Calculated properties

MACE-MPA-0 (machine-learned potential) predicts that rhombohedral SnB2TiO6 (space group R-3) (biaxially strained by +0.8% in the (11-20) plane) has an E_strain of 0.904 meV per atom and a mean in-plane normal stress in the tension-positive convention of 1.568 GPa.
GFN1-xTB (tight binding) gives tetragonal SnGeSi4 (space group I-4m2) (biaxially strained by -2.25% in the (001) plane) an E_strain of 7.948 meV per atom and a mean in-plane normal stress in the tension-positive convention of -2.436 GPa.
r²SCAN gives monoclinic AlGaB2N4 (space group Cm) (biaxially strained by -2.4% in the (100) plane) an E_strain of 19.77 meV per atom and a mean in-plane normal stress in the tension-positive convention of -16.04 GPa.
r²SCAN gives tetragonal GaInSb2 (space group P-4m2) ([110]–[001] shear strain: +5.4%) an E_strain of 9.652 meV per atom and a shear component of the stress tensor of 1.787 GPa.
GGA-PBEsol gives Zn2SiO4-III (biaxially strained by -1% in the (010) plane) an E_strain of 0.895 meV per atom and a mean in-plane normal stress in the tension-positive convention of -1.158 GPa.
GFN1-xTB (tight binding) predicts that trigonal Ti6O (space group P-31m) (uniaxially strained by +2% along [11-20], zero transverse strain) has an E_strain of 6.074 meV per atom and a σ (uniaxial, tension positive) of 4.583 GPa.
r2SCAN+D3(BJ) predicts that Janus SnSSe (uniaxial [11-20] strain of +2%) has an E_strain of 3.152 meV per atom and a σ (uniaxial, tension positive) of 2.042 GPa.
r2SCAN+rVV10 gives rhombohedral SnPbSSe (space group R-3m) (biaxially strained by -2% in the (0001) plane) an E_strain of 5.463 meV per atom and a mean in-plane normal stress in the tension-positive convention of -1.670 GPa.
PET-MAD-S 1.6+D3(BJ) (machine-learned potential) predicts that trigonal In2Ca2S5 (space group P-3m1) (biaxially strained by +0.8% in the (0001) plane) has an E_strain of 0.985 meV per atom and a mean in-plane normal stress in the tension-positive convention of 0.784 GPa.
WC gives orthorhombic AlGa2ScN4 (space group Amm2) (uniaxial [100] strain of +1.5%) an E_strain of 1.861 meV per atom and a σ (uniaxial, tension positive) of 3.302 GPa.
r²SCAN predicts that monoclinic RbSiH2 (space group C2) (biaxially strained by -1% in the (100) plane) has an E_strain of 0.305 meV per atom and a mean in-plane normal stress in the tension-positive convention of -0.199 GPa.
GGA-PBEsol predicts that tetragonal B3N2As (space group I-4m2) (uniaxial [001] strain of -3.6%) has an E_strain of 15.25 meV per atom and a σ (uniaxial, tension positive) of -16.27 GPa.
GGA-PBEsol predicts that tetragonal Al5P4As (space group I-4m2) (uniaxially strained by -3.6% along [100], zero transverse strain) has an E_strain of 13.69 meV per atom and a σ (uniaxial, tension positive) of -5.885 GPa.
DFT-LDA predicts that rhombohedral Sr2KO6I (space group R-3) (biaxially strained by +1.5% in the (11-20) plane) (remark: doubtful: the cells may differ in a second way, such as a distortion that only some of them made, so their differences needn't come from the stated change) has an E_strain of -1.426 meV per atom and a mean in-plane normal stress in the tension-positive convention of 0.873 GPa.
r²SCAN gives orthorhombic ScSbO4 (space group Cmmm) (-3% biaxial strain parallel to (010), zero out-of-plane strain) an E_strain of 46.38 meV per atom and a mean in-plane normal stress in the tension-positive convention of -21.89 GPa.
r2SCAN+D3(BJ)-ATM gives In3GaSe2S2 (space group R3m) (+1% biaxial strain in the (0001) plane) an E_strain of 1.671 meV per atom and a mean in-plane normal stress in the tension-positive convention of 0.974 GPa.
GGA-PBEsol gives Li3NbS3Te (space group R3m) (-1% biaxial strain in the (0001) plane) an E_strain of 0.275 meV per atom and a mean in-plane normal stress in the tension-positive convention of -0.154 GPa.
GGA-PBEsol predicts that monoclinic Sr2P2O7 (space group C2/m) ([001]–[010] shear strain: +2.25%) has an E_strain of 0.749 meV per atom and a shear component of the stress tensor of 0.729 GPa.
r2SCAN+D3(BJ)+SOC predicts that tetragonal TaTlK2Se4 (space group I-42m) (biaxially strained by -1.2% in the (001) plane) has an E_strain of 1.346 meV per atom and a mean in-plane normal stress in the tension-positive convention of -0.596 GPa.
PET-MAD-S 1.6 (machine-learned potential) predicts that hexagonal Zn4AuZr (space group P6/mmm) (biaxially strained by +1.6% in the (11-20) plane) has an E_strain of 4.324 meV per atom and a mean in-plane normal stress in the tension-positive convention of 2.668 GPa.
GGA-PBEsol predicts that orthorhombic InSc2YN4 (space group Cmmm) (biaxially strained by +0.5% in the (001) plane) has an E_strain of 0.691 meV per atom and a mean in-plane normal stress in the tension-positive convention of 1.983 GPa.
MACE-MPA-0 (machine-learned potential) gives cubic AlCo2Si (space group Fm-3m) (+1.6% biaxial strain parallel to (110), zero out-of-plane strain) an E_strain of 8.712 meV per atom and a mean in-plane normal stress in the tension-positive convention of 7.611 GPa.
PET-OMat-S (machine-learned potential) predicts that tetragonal InK3Br4 (space group I4/mmm) (biaxially strained by +1.2% in the (001) plane) has an E_strain of 1.114 meV per atom and a mean in-plane normal stress in the tension-positive convention of 0.377 GPa.
r2SCAN+SOC gives orthorhombic GaAl3C2O2 (space group Fmm2) (uniaxial [010] strain of +1.6%) an E_strain of 2.063 meV per atom and a σ (uniaxial, tension positive) of 3.589 GPa.
r²SCAN gives LiCuGa2Se4 (space group I-42m) (+0.5% uniaxial strain along [100]) an E_strain of 0.076 meV per atom and a σ (uniaxial, tension positive) of 0.219 GPa.
r2SCAN+D3(BJ) gives monoclinic IO2F (space group Cc) (+3% biaxial strain parallel to (010), zero out-of-plane strain) (remark: doubtful: it relaxed to a cell whose proportions differ from the given one's by over 8%) an E_strain of 4.195 meV per atom and a mean in-plane normal stress in the tension-positive convention of 1.301 GPa.
HSE gives orthorhombic Ir2CoScB2 (space group Cccm) (biaxially strained by -2% in the (010) plane) an E_strain of 14.53 meV per atom and a mean in-plane normal stress in the tension-positive convention of -9.976 GPa.
GGA-PBEsol gives KAuC2 (space group P42/mmc) (-1.2% biaxial strain in the (001) plane) an E_strain of 5.387 meV per atom and a mean in-plane normal stress in the tension-positive convention of -3.023 GPa.
r²SCAN gives trigonal ZrMgTeO6 (space group P312) (biaxially strained by +1% in the (11-20) plane) an E_strain of 1.362 meV per atom and a mean in-plane normal stress in the tension-positive convention of 1.768 GPa.
r2SCAN+D3(BJ) gives Zr3SeS5 (space group R3) (+1% biaxial strain in the (0001) plane, other dimensions held) an E_strain of 2.349 meV per atom and a mean in-plane normal stress in the tension-positive convention of 1.585 GPa.
r²SCAN gives monoclinic Sr3Ba3P3ICl2 (space group Cm) (biaxially strained by -1.2% in the (001) plane) an E_strain of 1.945 meV per atom and a mean in-plane normal stress in the tension-positive convention of -0.757 GPa.
r2SCAN+D3(BJ) gives orthorhombic B2S3 (space group Cmc21) (uniaxially strained by +1% along [100], zero transverse strain) an E_strain of 0.817 meV per atom and a σ (uniaxial, tension positive) of 1.829 GPa.